First-principles data

compound; space group; theory; result
BaCa2YPt; P4/mmm; DFT (r2SCAN); "plasma frequency 2.40 eV; rms Fermi velocity 3.42 ×10⁵ m/s; resistivity times mean free path 30.5 ×10⁻¹⁶ Ω m²; lowest plasma frequency 2.27 eV; highest plasma frequency 2.64 eV; resistivity times mean free path along best axis 25.8 ×10⁻¹⁶ Ω m²"
Ni2RuInB; P4/mmm; DFT (r2SCAN); "plasma frequency 2.35 eV; rms Fermi velocity 3.69 ×10⁵ m/s; resistivity times mean free path 34.4 ×10⁻¹⁶ Ω m²; lowest plasma frequency 2.21 eV; highest plasma frequency 2.41 eV; resistivity times mean free path along best axis 33.5 ×10⁻¹⁶ Ω m²"
ZnIn5Ga4; C2/m; DFT (r2SCAN); "plasma frequency 7.45 eV; rms Fermi velocity 11.1 ×10⁵ m/s; resistivity times mean free path 10.3 ×10⁻¹⁶ Ω m²; lowest plasma frequency 6.89 eV; highest plasma frequency 8.04 eV; resistivity times mean free path along best axis 9.02 ×10⁻¹⁶ Ω m²"
PtInBi; F-43m; DFT (r2SCAN); "plasma frequency 5.88 eV; rms Fermi velocity 9.63 ×10⁵ m/s; resistivity times mean free path 14.0 ×10⁻¹⁶ Ω m²"